Simulation summary

Within DFT-PBEsol, LiRhSe2 [P-3m1] is found to have a volume of 17 Å³/atom.

Within r²SCAN+rVV10, CaPdMnGe2 (1 0 0) [I-4m2] (8.3 Å thick layer) (remark: doubtful: it includes the strain energy of another functional's geometry) is found to have a surface energy of 1.4 J/m2.

Pd4Cu3Al2 (10-10) [P-3m1] (10.9 Å thick layer) was studied in DFT-HSE06 (remark: doubtful: it includes the strain energy of another functional's geometry), where its surface energy equals 1.7 J/m2.

ScCo4Sn2Ge4 (1 0 0) [I-42m] (9.7 Å thick layer) was studied in DFT-HSE06, where its density of states within about 0.2 eV of the Fermi level equals 0.200 states/eV per atom.

The (010) surface of YMoN3 [P21/m] (7.3 Å film) was studied in DFT-HSE06, where its electron affinity equals 2.5 eV.

Co substituting for Ti (11-fold site) in Ti [P6/mmm] (1 in 36) was studied in DFT-PBEsol, where its density of states within about 0.4 eV of the Fermi level equals 1.203 states/eV per atom.

A neutral silver interstitial in Ca5Ag3 [Fmmm] (supercell size: 32 atoms, chemical potential limit: Ag-rich) was studied in DFT-PBEsol, where its formation energy equals 0.5 eV.

A (101) film of Ra2TeH2 (about 8 Å thick (on the ordered crystal's own axes), with F for the outermost H) was studied in DFT-PBEsol, where its height between the outermost atoms equals 6.779 Å and its distance from a replaced site to the nearest atom of the rest of the film equals 2.608 Å.